DFT results

TaPd3 (P21/m), (001) surface, 9.0 Å film by LDA -> work function 4.99 eV
LaPtPdIn (R3m) by PBEsol -> formation energy -0.82 eV/atom
Pt$_3$Cu$_2$Al$_3$ (No. 99), neutral Cu on the Al site (CuAl) (next to 6 Al, 4 Cu and 2 Pt), 32-atom host supercell by PBEsol -> density of states within about 0.4 eV of the Fermi energy 0.361 states/eV per atom
RuB (No. 109), (110)-oriented surface, thickness t = 7.0 Å by r2SCAN -> density of states within about 0.2 eV of the Fermi energy 0.702 states/eV per atom
GeSi$_{13}$C$_2$ (No. 8), neutral O in an interstitial position ($\mathrm{O_{i}}$), 32-atom host supercell by rSCAN -> density of states within about 0.4 eV of the Fermi energy 0.076 states/eV per atom
Co$_2$Pt (No. 62), neutral Co vacancy (VCo) (site 2 of 2), 24-atom supercell, Co-rich conditions by r2SCAN -> formation energy E$_f$ 1.33 eV
Fe$_4$Ni$_5$ (No. 71), (010)-oriented surface, thickness t = 13.2 Å by PBEsol -> average nearest-neighbor distance 2.401 angstrom, shortest interatomic distance 2.322 angstrom
Rb$_3$FeO$_3$ (No. 12), substitutional Ni impurity at the Fe site (NiFe), 1/4 substitution by HSE06 -> lattice parameter a 7.425 angstrom, unit-cell edge length b 11.57 angstrom, length of lattice vector c 6.816 angstrom, mean dopant-site bond length (CN = 4) 1.877 angstrom, atomic volume change ΔΩ/Ω$_0$ -0.536 %
TiWMoAl (No. 216), (110)-oriented surface, thickness t = 6.6 Å by HSE06 -> density of states within about 0.2 eV of the Fermi energy 0.486 states/eV per atom
HgZnS2, (100) film, about 10 Å thick (on the ordered crystal's own axes) by PBEsol -> E$_{vac}$ − E$_{CBM}$ 4.54 eV
HfTiTe$_4$ (No. 74) by r²SCAN-L (remark: doubtful: it includes the strain energy of another functional's geometry) -> formation energy -0.84 eV/atom
Ca$_2$Pd$_3$Pt$_3$Al$_4$ (No. 65) by LDA -> average volume per atom 17.0 Å^3/atom